Calculated properties

Crystal & Symmetry & Functional & Result \\
\hline
TlLiPo & P4/nmm & r²SCAN+rVV10 & mean Bader charge (Li) 0.88 e; mean Bader charge (Tl) 0.33 e; mean Bader charge (Po) -1.20 e \\
Cr2ScYB8 & P2/m & r2SCAN & mean Bader charge (Y) 1.74 e; mean Bader charge (Sc) 1.70 e; mean Bader charge (Cr) 0.89 e; mean Bader charge (B) -0.65 e \\
Zn3AgSr2Si4 & P-4m2 & r2SCAN & mean Bader charge (Sr) 1.37 e; mean Bader charge (Ag) -0.44 e; mean Bader charge (Zn) -0.02 e; mean Bader charge (Si) -0.56 e \\
calciborite (CaB2O4) & Pccn & r2SCAN & mean Bader charge (Ca) 1.63 e; mean Bader charge (B) 2.42 e; mean Bader charge (O) -1.62 e \\
AlAu2Sc2 & P4/mbm & r2SCAN & mean Bader charge (Sc) 1.65 e; mean Bader charge (Au) -1.87 e; mean Bader charge (Al) 0.44 e \\
Mg2Ag3Zn2 & C2/m & r2SCAN & mean Bader charge (Mg) 1.56 e; mean Bader charge (Ag) -0.79 e; mean Bader charge (Zn) -0.38 e \\
ScNi2Si2 & P4/nmm & r2SCAN & mean Bader charge (Sc) 1.64 e; mean Bader charge (Ni) -0.95 e; mean Bader charge (Si) 0.13 e \\
AgAuTa2S4 & P-3m1 & r2SCAN & mean Bader charge (Ag) 0.31 e; mean Bader charge (Au) 0.17 e; mean Bader charge (Ta) 1.64 e; mean Bader charge (S) -0.94 e \\
ScSr2HO3 & P4/nmm & r2SCAN & mean Bader charge (Sr) 1.57 e; mean Bader charge (Sc) 2.00 e; mean Bader charge (O) -1.46 e; mean Bader charge (H) -0.77 e \\
AgLaSbO & P4/nmm & r2SCAN & mean Bader charge (La) 1.99 e; mean Bader charge (Ag) -0.03 e; mean Bader charge (Sb) -0.60 e; mean Bader charge (O) -1.36 e \\
Mn2Ta4Si5 & Ibam & r2SCAN & mean Bader charge (Ta) 0.92 e; mean Bader charge (Mn) 0.31 e; mean Bader charge (Si) -0.85 e \\
Ca3ZnGa3 & C2/m & r2SCAN & mean Bader charge (Ca) 1.35 e; mean Bader charge (Zn) -0.53 e; mean Bader charge (Ga) -1.17 e \\